Calculated properties

[DFT (r2SCAN)] amorphous InGaZnO4, O atom (bonded to 2 Ga and 1 Zn; 3.56 Å from the defect) at an O vacancy holding one H (charge +1; as H on metal; the missing O was bonded to 2 Ga and 1 Zn; nearest metals Zn at 2.2 Å, Ga at 2.2 Å, Ga at 2.4 Å, Zn at 2.8 Å and Ga at 3.2 Å) (remark: such values missed their lab check; a learned potential made the glass): quadrupole coupling C_Q of ¹⁷O = 4.92 MHz, field-gradient asymmetry η = 0.48